Simulation summary

LaAgGa2Al in I-4m2; PET-OMat-S (machine-learned potential); bulk modulus 74 GPa